Calculated properties

Q: What does GGA-PBEsol give for a VNbO4(100) slab [I-4m2] (slab thickness = 3.9 Å)?
A: The average distance from each atom to its closest neighbor is 1.866 angstrom, the distance between the top and bottom atomic planes of the slab is 2.500 angstrom and the minimum atomic pair distance r_min is 1.806 angstrom.

Q: What does GGA-PBE give for a GeSiN2O(010) slab [Cm] (slab thickness = 4.5 Å)?
A: The average distance from each atom to its closest neighbor is 1.703 angstrom, the distance between the top and bottom atomic planes of the slab is 4.286 angstrom and the minimum atomic pair distance r_min is 1.641 angstrom.